{"compound": "CaCN2(100) surface", "space_group": "Pnma", "system": "N-terminated, with C beneath, from the bulk band edges", "method": "DFT-HSE06", "electron affinity (EA) [eV]": 0.65}
{"compound": "TiSn9O20", "space_group": "C2/m", "system": "Sn vacancy, site 4i at 0.4 0 0.9, in the growth that favours it most", "method": "r2SCAN with HSE06 band edges", "formation energy with the Fermi level at midgap [eV]": 8.37}
{"compound": "BaZn2P2", "space_group": "I4/mmm", "system": "(103) surface, ending in Zn over P", "method": "DFT-r2SCAN", "γ_surf [J m⁻²]": 0.53}
{"compound": "W2NiB2 (tungsten nickel boride)", "space_group": "Immm", "system": "(001) surface, NiB2-terminated, with W beneath", "method": "DFT-r2SCAN", "vacuum work function [eV]": 5.21}
{"compound": "YAl3N4", "space_group": "Cm", "system": "Al on Y's site", "method": "r2SCAN with HSE06 band edges", "remark": "Its formation energy is below zero at every Fermi level, so either the crystal takes up this defect in bulk, or a competing phase that would limit it isn't listed", "(+/0) charge transition level above the VBM [eV]": 0.50, "(+/0) charge transition level below the CBM [eV]": 3.21}
{"compound": "CsSmSiS4", "space_group": "P212121", "system": "nitrogen replacing sulfur, Wyck. 4a, frac. coords. 0.11 0.25 0.85", "method": "DD-RSH-CAM", "remark": "4f levels left out", "(+/0) charge transition level above the VBM [eV]": 1.46, "(+/0) charge transition level below the CBM [eV]": 3.22, "(0/−) charge transition level above the VBM [eV]": 1.80, "(0/−) charge transition level below the CBM [eV]": 2.87}
{"compound": "Ba-Pd-Sn compound BaPd3Sn2", "space_group": "P6mm", "system": "(10-10) surface, terminated by a half layer of BaPd, with Sn beneath", "method": "DFT-r2SCAN", "vacuum work function [eV]": 3.05}
{"compound": "Ti2MoC3 (titanium molybdenum carbide)", "space_group": "Pnma", "system": "(001) surface, terminated by a half layer of Ti2C2, with Mo beneath", "method": "DFT-r2SCAN", "vacuum work function [eV]": 3.44}
{"compound": "Ti3.667Nb1.333Te4", "space_group": "I4/m", "system": "configurationally random alloy", "method": "DFT-r2SCAN", "average Ti–Ti nearest-neighbor distance [Å]": 2.98, "average Ti–Nb nearest-neighbor distance [Å]": 2.94, "average Ti–Te nearest-neighbor distance [Å]": 2.85, "average Nb–Nb nearest-neighbor distance [Å]": 2.87, "average Nb–Te nearest-neighbor distance [Å]": 2.90}
{"compound": "BaSnF4 (barium tin fluoride)", "space_group": "P4/nmm", "system": "(001) surface, Sn-terminated, with 2 F beneath, from the bulk band edges", "method": "DFT-HSE06", "electron affinity (EA) [eV]": 1.87}
{"compound": "Ca7NbSi2N9", "space_group": "P21/m", "system": "(101) surface, ending in N over Ca", "method": "DFT-r2SCAN", "change in distance of the outermost N atoms from the slab midplane on relaxation [Å]": -0.15}
{"compound": "MgFe(CO3)2(1-11) surface", "space_group": "P-1", "system": "terminated by 2 O, with MgFeC2O2 beneath", "method": "r2SCAN+U", "change in distance of the outermost O atoms from the slab midplane on relaxation [Å]": -0.05}
{"compound": "α-quartz SiO2", "space_group": "P3221", "system": "complex of hafnium replacing silicon and the potassium interstitial", "method": "PBE0", "remark": "the host may rearrange around Hf_Si–K_i(-1)", "(+/−) charge transition level above the VBM [eV]": 6.74}
{"compound": "ZnTaO3F", "space_group": "P-1", "system": "Cl on O's site, site 2i at 0.21 0.38 0.9", "method": "DFT-HSE06", "(+/0) charge transition level above the VBM [eV]": 4.88, "(+/0) charge transition level below the CBM [eV]": 1.10}
{"compound": "C16H10N4O8Zn2(10-1) surface", "space_group": "P21/c", "system": "terminated by 2 O (out of H2O4), with a half layer of C, H2O2 (out of H2O4) and CN beneath, from the bulk band edges", "method": "r2SCAN+rVV10", "E_vac − E_VBM [eV]": 6.36}
{"compound": "AgGaSeS(011) surface", "space_group": "I212121", "system": "Ag-terminated, with Se beneath and, on the other side, S-terminated, with Ga beneath", "method": "DFT-r2SCAN", "average surface energy [J m⁻²]": 0.39, "average isotropic surface stress (positive = tensile) [N/m]": 0.0}
{"compound": "Fe3S", "space_group": "I-4", "system": "(101) surface, ending in Fe over Fe, Fe and S", "method": "DFT-r2SCAN", "average surface energy [J m⁻²]": 0.59, "average isotropic surface stress (positive = tensile) [N/m]": 1.3}
{"compound": "Zr2CuSi4 (zirconium copper silicide)", "space_group": "Cmcm", "system": "(010) surface, Si-terminated, with Zr beneath", "method": "DFT-r2SCAN", "average surface stress (f_xx + f_yy)/2 (positive in tension) [N/m]": 0.0}
{"compound": "Ca4Ni3C5", "space_group": "C2/m", "system": "dilute Al solute", "method": "DFT-r2SCAN", "remark": "it replaces Ni", "dissolution energy at saturation [eV]": 1.13, "ΔV [Å³ per solute atom]": 7.0}
{"compound": "paolovite (Pd2Sn)", "system": "neutral tin vacancy, Sn-rich growth conditions", "method": "DFT-r2SCAN", "formation energy E_f [eV]": 1.85}
{"compound": "BiAlF6 (bismuth aluminum fluoride)", "space_group": "R-3", "system": "(01-12) surface, F-terminated, with 2 F beneath", "method": "DFT-r2SCAN", "computed surface band gap [eV]": 5.58}
{"compound": "Ba6SnNb4O18 (barium tin niobium oxide)", "space_group": "R-3m", "system": "fluorine replacing oxygen, Wyckoff position 18h (0.16, 0.84, 0.53)", "method": "r2SCAN with HSE06 band edges", "remark": "further charges may be stable", "ZPL energy for hole capture by the 0 charge state [eV]": 3.94, "reorganisation energy λ for hole capture by a centre of charge 0 [eV]": 0.67, "⟨ħω⟩ (h⁺ capture, initial q = 0) [meV]": 73, "Huang–Rhys factor (lower bound) for hole capture in the 0 charge state": 9.2, "ΔE_b (classical, nonradiative hole capture, q = 0) [eV]": 4.00, "E_em (radiative h⁺ capture, initial charge 0) [eV]": 3.27}
{"compound": "SnO2", "space_group": "Pbcn", "system": "(010) surface, ending in 2 O over 2 Sn, from the bulk band edges", "method": "DFT-r2SCAN", "E_vac − E_VBM [eV]": 7.65, "measured": "SnO2 (P42/mnm): ionisation energy = 7.9 eV"}
{"compound": "MgCd3O4 (magnesium cadmium oxide)", "space_group": "P-43m", "system": "self-trapped electron polaron", "method": "DFT-r2SCAN", "remark": "no self-trapped carrier was found", "energy gain upon self-trapping [eV]": 0.00}